Computed values

1. Ge3SeTe2 (P3m1), (11-20) face, 10.2-Å-thick slab: LDA electron affinity 4.40 eV
2. As2BeK2Rb2, thin film exposing the (11-20) face, ≈8-Å-thick layer with the outermost Be substituted by Fe, indices in the ordered crystal's lattice basis: HSE06 electron affinity 2.17 eV
3. ordered Cs0.5Rb0.5PbBi (Imm2), (0 1 0) face, 10.5-Å-thick slab: N12 electron affinity 2.69 eV
4. Cd3SSeTe (Cc), (010) surface, 11.3 Å film: EV93 electron affinity 3.62 eV
5. ordered In0.5Ga0.5S (Cm), nanosheet, 1 monolayer: HSE06+D3 (remark: doubtful) electron affinity 3.29 eV
6. ordered AlAs0.6Sb0.4 (Imm2), (1 0 0) face, 8.3-Å-thick slab: optPBE-vdW electron affinity 4.22 eV
7. ordered W0.5Mo0.5SSe (Pmc2_1), nanosheet, 1 monolayer: r²SCAN+rVV10 electron affinity 3.98 eV
8. CsLiPbSe2 (C2/m), (010) surface, 9.0 Å film: HSE03+SOC electron affinity 1.74 eV
9. KSbZn (P6_3/mmc), (11-20) face, 4.5-Å-thick slab: GAM electron affinity 2.40 eV
10. NO3Sc3 (P2_1/m), (0 1 0) face, 7.8-Å-thick slab: HLE16 electron affinity 4.08 eV
11. Al2Cs2O7Sb2 (P-3m1), (10-11) face, 8.7-Å-thick slab: HISS electron affinity 2.01 eV
12. ordered Ga0.4Al0.6P0.2As0.8 (Imm2), (0 1 0) face, 8.0-Å-thick slab: HSE06 electron affinity 3.97 eV
13. MgN2Zr, thin film exposing the (001) face, ~11 Å slab cut parallel to {11-20} of the hexagonal parent structure, with Ca occupying the outermost Mg sites: HSEsol electron affinity 1.39 eV
14. MgCdS2 (Pmc21), (010) surface, 21.1 Å film: HISS electron affinity 3.65 eV
15. CaLaAgTe3 (P21/m), (010) surface, 8.7 Å film: LDA electron affinity 4.01 eV
16. ordered SnS1.5Te0.5 (C2/m), nanosheet, 2-layer slab: rVV10 electron affinity 5.57 eV